{"compound": "NiMo7", "space_group": "#10", "method": "EAM (force field)", "mean atomic volume [A^3/atom]": 15.3}
{"compound": "HfTaNb4B8", "space_group": "C2/m", "system": "+1.5% biaxial strain in the (001) plane", "method": "r2SCAN meta-GGA", "longest Ta–neighbour distance in the first coordination sphere [angstrom]": 2.520, "strain perpendicular to the (001) plane [%]": -0.560}